First-principles data

Calculations on the (010) surface of Ta2W2Mo (Fmm2) (9.1 Å film) with DFT-r2SCAN (remark: doubtful) yield a N(E) within ~0.2 eV of E_F of 0.667 states/eV per atom.